DFT results

cubic nickel monoaluminide [No. 221], free-standing (110) slab, 1.82 nm thick,, slab of 9 atomic layers, ordered H adlayer (8.6 atoms/nm²) on the top surface, 300 K, transport along [1-10] by RPBE on rescaled r2SCAN geometries (remark: not checked against measurements) => ballistic-limit G/W (chemical potential shift Δμ = -0.2 eV) 16.3 G₀/nm, ballistic-limit G/W (chemical potential shift Δμ = -0.1 eV) 16.3 G₀/nm, ballistic-limit G/W (chemical potential shift Δμ = +0.1 eV) 17.0 G₀/nm, ballistic-limit G/W (chemical potential shift Δμ = +0.2 eV) 17.5 G₀/nm
cubic copper [No. 225], free-standing (111) slab, 1.86 nm thick,, [1-21] transport, 9 ML slab, 300 K by PBEsol on rescaled r2SCAN geometries (remark: not checked against measurements) => width-normalised Sharvin conductance G_Sh/W 26.5 G₀/nm, ballistic conductance per unit cross-sectional area 1.11 ×10¹⁵ S/m², ballistic G/A as a fraction of the bulk value 0.977, σ/σ_bulk in the constant relaxation time approximation with τ = τ_bulk 0.950
orthorhombic Ru2Si [No. 62], free-standing (001) slab, 0.62 nm thick,, [010] transport at 300 K, 10 atomic layers, two Si-terminated surfaces with an as-cut outer Si–Ru interlayer distance of 0.24 Å by PBEsol on rescaled r2SCAN geometries (remark: not checked against measurements) => width-normalised Sharvin conductance G_Sh/W 5.11 G₀/nm, ballistic conductance per unit cross-sectional area 0.645 ×10¹⁵ S/m², ballistic G/A as a fraction of the bulk value 0.859, σ/σ_bulk in the constant relaxation time approximation with τ = τ_bulk 0.709
MoSi2 [I4/mmm], free-standing 3.13 nm thick (001) film, 24 atomic layers, both faces Si-terminated and cut 1.29 Å above the next Mo layer, 300 K, current along [010] by PBEsol + non-self-consistent spin-orbit coupling on rescaled r2SCAN geometries (remark: not checked against measurements) => ballistic-limit G/W (chemical potential shift Δμ = -0.2 eV) 7.99 G₀/nm, ballistic-limit G/W (chemical potential shift Δμ = -0.1 eV) 6.34 G₀/nm, ballistic-limit G/W (chemical potential shift Δμ = +0.1 eV) 8.06 G₀/nm, ballistic-limit G/W (chemical potential shift Δμ = +0.2 eV) 8.89 G₀/nm